Computed values

We ran r2SCAN+rVV10 on CeBa₂NaSe₄ (space group P2/m, monoclinic) and found that its μ_0M_s is 0.046 T.

When Mn₃ICl₇ (space group Cm, monoclinic) is calculated with r2SCAN+U+rVV10, the μ_0M_s is 0.21 T and the degree of spin polarisation at the Fermi energy is 100 %.

We ran r2SCAN+U on VK₂H₂F₈ (space group P2₁/c, monoclinic) and found that its μ_0M_s is 0.065 T.

We ran r2SCAN+U on Fe₂Lu₂O₇ (space group Fd-3m, cubic) and found that its μ_0M_s is 0.77 T and its degree of spin polarisation at the Fermi energy is 100 %.

When Sn₂Sc₆O (space group P-3m1, trigonal) is calculated with r2SCAN, the μ_0M_s is 0.32 T and the degree of spin polarisation at the Fermi energy is -1 %.

We ran r2SCAN on Ni21Ga2B6 (space group Fm-3m) and found that its μ_0M_s is 0.081 T and its degree of spin polarisation at the Fermi energy is -33 %.

When InNi₉La₂ (space group Cmmm, orthorhombic) is calculated with r2SCAN, the μ_0M_s is 0.12 T and the degree of spin polarisation at the Fermi energy is -43 %.

We ran r2SCAN on Pt₄Gd₃ (space group R-3, rhombohedral) and found that its μ_0M_s is 1.70 T and its degree of spin polarisation at the Fermi energy is 29 %.